DFT results

PBEsol run on ZrTi2Si2 [P4/mbm] finished: density of states within about 0.2 eV of the Fermi level = 0.770 states/eV per atom
SCAN+rVV10 run on CuO2F [C2221, #20] finished: density of states within about 0.2 eV of the Fermi level = 0.141 states/eV per atom
rev-vdW-DF2 run on Zr3Ti3Ta2N2 [Fmmm] finished: density of states within about 0.2 eV of the Fermi level = 0.764 states/eV per atom
LDA run on Ti4Mn3Rh [P4/mmm, #123] finished: density of states within about 0.2 eV of the Fermi level = 0.850 states/eV per atom
PBEsol run on Sr2Zn3Al5 [P-4m2, #115], +3% biaxial strain in the (110) plane, other dimensions held (remark: doubtful) finished: density of states within about 0.2 eV of the Fermi level = 0.372 states/eV per atom
PBEsol run on Ti6GaSn [Pmm2, #25] finished: density of states within about 0.2 eV of the Fermi level = 0.936 states/eV per atom
HSE06 run on BaSrMgLaTe4 [P2/m, #10] finished: density of states within about 0.2 eV of the Fermi level = 0.338 states/eV per atom, shear modulus (Hill average) = 21.51 GPa, Young's modulus (Hill average) = 54.94 GPa, Poisson's ratio (Hill average) = 0.277, longitudinal speed of sound in a polycrystal = 3.604 km/s, transverse speed of sound in a polycrystal = 2.001 km/s
rVV10 run on TiZrVTe6 [Cm, #8], +0.8% biaxial strain in the (001) plane finished: density of states within about 0.2 eV of the Fermi level = 0.641 states/eV per atom, spin polarisation near the Fermi level = 60.27 %, largest spin moment on one atom = 1.598 μB, energy relative to the unstrained cell = 0.817 meV/atom, mean in-plane stress, positive in tension = 0.506 GPa
PBEsol+SOC run on EuCo4P3 [P4/mmm, #123] finished: density of states within about 0.2 eV of the Fermi level = 0.659 states/eV per atom, largest spin moment on one atom = 6.428 μB, largest orbital moment on one atom, in size = 0.336 μB
TM run on SbNiF6 [R-3, #148] finished: density of states within about 0.2 eV of the Fermi level = 0.273 states/eV per atom, spin polarisation near the Fermi level = -73.79 %, largest spin moment on one atom = 1.600 μB
r²SCAN+rVV10 run on CrRu2Rh6 [C2/m] finished: density of states within about 0.2 eV of the Fermi level = 1.058 states/eV per atom
vdW-DF2 run on Sn2SiGe5C2 [Cm] finished: density of states within about 0.2 eV of the Fermi level = 0.072 states/eV per atom
LDA run on Sc4PtZnAlGa [R3m] finished: density of states within about 0.2 eV of the Fermi level = 0.575 states/eV per atom
HSE06 run on Pd5Cu [P-6m2] finished: density of states within about 0.2 eV of the Fermi level = 1.149 states/eV per atom
r2SCAN run on AgAuSn [F-43m, #216] finished: density of states within about 0.2 eV of the Fermi level = 0.361 states/eV per atom, mean Fermi velocity = 11.43 10⁵ m/s
rev-vdW-DF2 run on Cu2Ni3Sn2 [C2/m, #12], at 6 GPa finished: density of states within about 0.2 eV of the Fermi level = 0.560 states/eV per atom
SCAN+rVV10 run on Hf2S [P63/mmc, #194], -2.4% uniaxial strain along [1-100] (remark: doubtful) finished: density of states within about 0.2 eV of the Fermi level = 0.462 states/eV per atom
LDA run on Ni2PtAl3 [P3m1] finished: density of states within about 0.2 eV of the Fermi level = 0.502 states/eV per atom
LDA run on Hg7Ag2 [P-31m, #162] finished: density of states within about 0.2 eV of the Fermi level = 0.322 states/eV per atom
HISS run on Ta3Nb2W3 [Immm, #71] finished: density of states within about 0.2 eV of the Fermi level = 0.690 states/eV per atom
HSE06 run on Ag3Pd3InSb [Imm2, #44], -1.2% biaxial strain in the (010) plane finished: density of states within about 0.2 eV of the Fermi level = 0.290 states/eV per atom, energy relative to the unstrained cell = 2.774 meV/atom, mean in-plane stress, positive in tension = -2.216 GPa
rSCAN run on Ni2GeSi [Pmc21], +1.6% uniaxial strain along [100] (remark: doubtful: the k-mesh, or the interpolation on it, may be too coarse) finished: density of states within about 0.2 eV of the Fermi level = 0.265 states/eV per atom
LDA run on ScTiN [P-6m2, #187], at 10 GPa (remark: doubtful: the average over energy may be far from the value at the Fermi level itself, and can even change the other way) finished: density of states within about 0.2 eV of the Fermi level = 0.444 states/eV per atom
HSE06 run on Fe2Pd3Ni3 [Pmmm, #47] (remark: doubtful: it relaxed to a cell whose proportions differ from the given one's by over 8%) finished: density of states within about 0.2 eV of the Fermi level = 0.294 states/eV per atom, spin polarisation near the Fermi level = -27.16 %, shear modulus (Hill average) = 64.65 GPa, Young's modulus (Hill average) = 169.1 GPa, largest spin moment on one atom = 3.632 μB, Poisson's ratio (Hill average) = 0.307